Simulation summary

formula & symmetry & system & functional & remark & result \\
\hline
ZrGe$_2$Si$_3$O$_{12}$ & P1 & - & B3LYP & doubtful: it includes the strain energy of another functional's geometry & mixing enthalpy with respect to P2 GeSiO$_4$ and P2 ZrSiO$_4$ 4.464 meV/atom \\
BiSbSeTe2 & C2/m & sheet, 1 layer & HSE06@PBE & - & electron affinity 4.13 eV \\
ordered Cu$_2$Sb$_{0.75}$As$_{0.25}$ & P4mm & neutral As$_{\mathrm{Sb}}$ (site 3 of 3), supercell size: 24 atoms & GGA-PBEsol & - & DOS near E$_F$ (about ±0.4 eV) 0.315 states/eV per atom \\
TiNbMoSi6 & P2 & neutral Mo vacancy, 36-atom cell, from the pure elements & PET-OMat-S (machine-learned potential) & - & defect formation enthalpy ΔH$_f$ 3.90 eV \\